Calculated properties

crystal & symmetry & case & theory & remark & result \\
\hline
CaMgFeH6 & F-43m, no. 216 & - & SevenNet-0 (machine-learned potential) & - & lowest optical phonon at the zone centre (negative if imaginary) -344.9 cm⁻¹ \\
rutile MnF2 & P42/mnm & +3.6% biaxial strain in the (001) plane, other dimensions held & GGA-PBEsol & not the ground state; doubtful & lowest optical phonon at the zone centre (negative if imaginary) 86.28 cm⁻¹ \\
WSSe & P-3m1 & +0.75% uniaxial strain along [11-20] & CHGNet 0.3.0+D3(BJ) (machine-learned potential) & - & lowest optical phonon at the zone centre (negative if imaginary) 19.01 cm⁻¹ \\
ordered Ga0.375Al0.625N & Pm, no. 6 & - & GGA-PBEsol & - & lowest optical phonon at the zone centre (negative if imaginary) 120.8 cm⁻¹; mean electronic relative permittivity 5.016; long-wavelength refractive index (mean over directions) 2.240 \\
InAlAsBi & R3m, no. 160 & - & WC & - & lowest optical phonon at the zone centre (negative if imaginary) 35.87 cm⁻¹ \\
matlockite (PbFCl) & P4/nmm, no. 129 & - & r²SCAN & - & lowest optical phonon at the zone centre (negative if imaginary) 45.53 cm⁻¹ \\
Nb3Co3Cu2Al4 & C222 & - & MACE-MPA-0 (machine-learned potential) & - & lowest optical phonon at the zone centre (negative if imaginary) -67.76 cm⁻¹ \\
ordered InSe0.5S0.5 & R3m, no. 160 & - & PET-OMat-S+D3(BJ) (machine-learned potential) & - & lowest optical phonon at the zone centre (negative if imaginary) 42.39 cm⁻¹ \\
ordered TaSe0.5S0.5 & P-6m2, no. 187 & - & GGA-PBEsol & - & lowest optical phonon at the zone centre (negative if imaginary) 104.1 cm⁻¹ \\
Sb2Te3 & - & sheet & MACE-MPA-0+D3(BJ) (machine-learned potential) & - & lowest optical phonon at the zone centre (negative if imaginary) 49.37 cm⁻¹ \\
wurtzite AlP & P63mc & -1.2% biaxial strain in the (11-20) plane & WC & - & lowest optical phonon at the zone centre (negative if imaginary) 93.66 cm⁻¹ \\
RePdAgIn & F-43m, no. 216 & - & revPBE & - & lowest optical phonon at the zone centre (negative if imaginary) 99.91 cm⁻¹ \\
NiFePBr & - & two-dimensional crystal, ΔL/L0 = +1.6% along the in-plane direction orthogonal to a shortest lattice vector, other dimensions clamped & GGA-PBEsol & - & lowest optical phonon at the zone centre (negative if imaginary) 94.21 cm⁻¹ \\
WReO6 & Pmma, no. 51 & - & DFT-LDA & - & lowest optical phonon at the zone centre (negative if imaginary) 40.36 cm⁻¹ \\
Sn2ZrNbO6 & R3m, no. 160 & - & MACE-MPA-0 (machine-learned potential) & - & lowest optical phonon at the zone centre (negative if imaginary) 60.34 cm⁻¹ \\
Mg6SSe4Te & P3m1, no. 156 & - & MACE-MPA-0 (machine-learned potential) & - & lowest optical phonon at the zone centre (negative if imaginary) 29.45 cm⁻¹ \\